lanthanum ruthenium germanide (LaRu2Ge2) in I4/mmm | DFT-r2SCAN | density of states N(E) averaged over approximately EF ± 0.2 eV 0.433 states/eV per atom
Ga2Sb2SeSTe4 in Imm2 | DFT-PBEsol (remark: doubtful) | density of states N(E) averaged over approximately EF ± 0.2 eV 0.355 states/eV per atom
Cu in I4/mmm | DFT-r2SCAN | density of states N(E) averaged over approximately EF ± 0.2 eV 0.279 states/eV per atom | ⟨vF⟩ 11.72 10⁵ m/s
WMoCuAl5 in P4/mmm, -0.8% biaxial strain in the (001) plane | PW91 (remark: doubtful) | density of states N(E) averaged over approximately EF ± 0.2 eV 0.128 states/eV per atom
tin lead silicide (Sn2Pb3Si3) in Pm, -0.8% (001) biaxial strain | SCAN | density of states N(E) averaged over approximately EF ± 0.2 eV 0.391 states/eV per atom
ordered Ta0.75Nb0.25Ir in I4/mmm | PBE+SOC | density of states N(E) averaged over approximately EF ± 0.2 eV 0.824 states/eV per atom
Zr2TiPdSi4 in Pm, -2.4% biaxial strain in the (010) plane | SCAN | density of states N(E) averaged over approximately EF ± 0.2 eV 0.416 states/eV per atom
intermetallic FePtNi in P3m1, +2% biaxial strain in (0001), no Poisson relaxation | DFT-r2SCAN | density of states N(E) averaged over approximately EF ± 0.2 eV 0.822 states/eV per atom | ⟨vF⟩ 4.129 10⁵ m/s | electron spin polarization in an energy window around EF -59.67 % | max. atomic spin moment ms 3.109 μB
intermetallic Pt6GaPb in P4/mmm, +1.5% (100) biaxial strain | WC | density of states N(E) averaged over approximately EF ± 0.2 eV 0.518 states/eV per atom
lead silicide (PbSi9) in I-4m2 | GFN1-xTB (tight binding) | density of states N(E) averaged over approximately EF ± 0.2 eV 0.184 states/eV per atom
intermetallic Fe2CoPd3Ni2 in Pmmm | DFT-PBEsol | density of states N(E) averaged over approximately EF ± 0.2 eV 0.595 states/eV per atom | electron spin polarization in an energy window around EF -53.50 % | max. atomic spin moment ms 2.967 μB
tantalum vanadium carbide (Ta2VC3) in Immm | DFT-r2SCAN | density of states N(E) averaged over approximately EF ± 0.2 eV 0.420 states/eV per atom